Simulation summary

Compound & System & Method & Remark & Infrared intensity (per cell, field normal to the surface) [km/mol] \\
\hline
low-cristobalite SiO2(101) (single-silanol coverage: 4.9 nm⁻²) & band of the torsion of OH bonded to Si (one mode per cell) at the reacting site before the step Hf-O-H* + TiCl4 → Hf-O-TiCl3* + HCl (earlier: HfCl4 binds at O-H and loses Cl as HCl, then H2O replaces the grafted group's Cl with OH, releasing HCl (three times)), 1.6 nm² cell & r2SCAN+rVV10 & not checked against measurements & 18 \\